Calculated properties

At the TASK level, Pb replacing In (Pb(In)) (site 3 of 3) in AlIn₆P₇ in C2 (1 out of 12) shows a total magnetic moment per cell of 1 μB and a highest spin magnetic moment among all atomic sites of 0.119 μB.
At the r²SCAN level, the Ge₂NiPt(010) surface in P2₁/m (9.0 Å thick film) shows a WF of 4.9 eV.
According to r²SCAN, Sb replacing S (Sb(S)) in Ba₃SSe₂ in C2/c (1 out of 6) (remark: doubtful: two programs disagree under PBEsol) has a highest spin magnetic moment among all atomic sites of 0.580 μB.
At the HSEsol level, the (100) surface of WFe2Ni in I-4m2 (7.2 Å film) shows a density of states within about 0.2 eV of the Fermi energy of 0.340 states/eV per atom, a spin polarisation in the vicinity of the Fermi level of -37.94 % and a highest spin magnetic moment among all atomic sites of 3.344 μB.
At the SevenNet-0 (machine-learned potential) level, a neutral Ti vacancy (V(Ti)) (6-fold site) in PdSb₅Ti₁₀ in C2 (relative to the pure elements, supercell of 32 atoms) shows a defect formation energy of 1.1 eV.
According to PBEsol, a neutral Al vacancy in Ga2Al2P3As in C2 (32-atom cell, from the pure elements) has a defect formation energy of 4.4 eV.
At the r²SCAN level, Li substituting for Ag in PtAgCu2 in P4/mmm (1 in 8) shows a lattice parameter a of 2.806 Å, a cell length c of 6.991 Å, an average bond length at the dopant site (12 nearest neighbors) of 2.698 Å and a relative change in volume per atom of -0.729 %.
At the PBEsol level, Cu substituting for Zn in CdZnTe2 in R3m (under -3% of biaxial strain in the (0001) plane ({111} on the underlying cubic axes), 1 in 7) shows a calculated maximum gap around the Fermi energy of 0.670 eV and a calculated gap between the highest occupied and lowest unoccupied levels of 0.000 eV.